{"formula": "Cu at the Σ5 (210)[001] symmetric tilt grain boundary in fcc Ir", "case": "solute coverage 1.21 atoms/nm²", "xc": "r2SCAN meta-GGA", "remark": "this method missed its lab check", "ΔE_seg of the lowest-energy segregation site vs. the most stable bulk Ir site (negative = favourable) [eV]": -0.21}